Calculated properties

| Formula | Space group | Functional | Remark | Result |
|---|---|---|---|---|
| orthorhombic BiCdMgLi2Sb | Pmm2 | DFT-PBEsol | without LO-TO splitting | highest optical phonon frequency at Γ 310 cm⁻¹ |
| rhombohedral Cd7S2Te5 | R3m | PET-MAD-S 1.6 (machine-learned potential) | - | cell volume per atom 32 Å^3/atom |